Simulation summary

InGaZnO4 in P2/m, N on O's site next to Sn on Ga's site, Ga and Zn ordered in rows, charge +1, spin 1/2, on the O site with 2 Ga and 2 Zn at a mean 2.03 Å, about C1 symmetry, nucleus: O with 1 Zn at 1.99 Å and 3 In at 2.16 to 2.17 Å, 2.89 Å from the atom with the most spin / HSE06 / isotropic hyperfine interaction with the oxygen-17 nucleus -9.59 MHz / ¹⁷O anisotropic hfi parameter (A∥ − a)/2 -5.39 MHz / CQ(¹⁷O) 0.45 MHz / η 0.79 / atomic spin population (Voronoi partitioning) 0.029 electrons / PAW-sphere s spin population of the atom 0.001 electrons
a-In–Ga–Zn–O with cation ratio In:Ga:Zn = 2:1:1, Zn atom (bonded to 3 O and 1 H; to 4 O without the defect; 1.73 Å from the defect) at interstitial H (charge -1; as H on metal; nearest metals Zn at 1.6 Å, Zn at 1.7 Å, In at 2.6 Å, Ga at 2.9 Å and Zn at 3.2 Å) / HSE06 on r²SCAN geometries (remark: such values missed their lab check; a learned potential made the glass; usually not the lowest form at this charge; includes a lasting rearrangement of the glass) / nuclear quadrupole coupling constant C_Q of ⁶⁷Zn -27.6 MHz
gas-phase dissociation MoO2MeCl⁻ → MoO2Cl + CH3⁻ / ωB97M-V//ωB97X-D3(BJ) (remark: not checked against measurements) / dissociation energy at 0 K 5.15 eV
indium antimonide, P_i center / r²SCAN+rVV10 / nearest-neighbour distance dNN of P (neighbour: In), charge +1 2.47 Å